First-principles data

ωB97M-V/SMD//B3LYP-D4 with no outer waters predicts that [Co(C<sub>2</sub>H<sub>8</sub>N<sub>2</sub>)(OH)(H<sub>2</sub>O)<sub>3</sub>]²⁺ dissolved in water (octahedral, singlet, ligand bound by 2 amine N; ligand, in any protonation state: ethylenediamine) has an IAO net charge q(Co) of 1.38 e, an intrinsic atomic orbital charge on the ethylenediamine ligand of 0.68 e, a mean IAO fragment charge per aquo ligand of 0.17 e, an OH ligand charge (IAO) of -0.56 e and a partial charge on the most positive H atom from intrinsic atomic orbital analysis of 0.446 e.

ωB97M-V/SMD//B3LYP-D4 with no outer waters predicts that aqueous-phase [Co(C<sub>3</sub>H<sub>2</sub>O<sub>4</sub>)(OH)(H<sub>2</sub>O)<sub>3</sub>] (octahedral, singlet, ligand bound by 2 carboxyl O; ligand, in any protonation state: malonate) has an IAO net charge q(Co) of 1.46 e, a total IAO charge on the malonate ligand of -1.38 e, a mean IAO fragment charge per aquo ligand of 0.16 e, an OH ligand charge (IAO) of -0.56 e and a partial charge on the most positive H atom from intrinsic atomic orbital analysis of 0.444 e.

ωB97M-V/SMD//B3LYP-D4 with no outer waters predicts that [Co(C<sub>6</sub>H<sub>8</sub>N<sub>3</sub>O<sub>2</sub>)(H<sub>2</sub>O)<sub>3</sub>]⁺ in aqueous solution (octahedral, quartet, ligand bound by 1 amine N, 1 carboxyl O and 1 ring N, protonated at ring N; ligand, in any protonation state: L-histidinate) has an IAO net charge q(Co) of 1.38 e, an intrinsic atomic orbital charge on the L-histidinate ligand of -0.63 e, a mean IAO fragment charge per aquo ligand of 0.08 e, a partial charge on the most positive H atom from intrinsic atomic orbital analysis of 0.433 e and a spin density condensed to the cobalt atom of 2.77.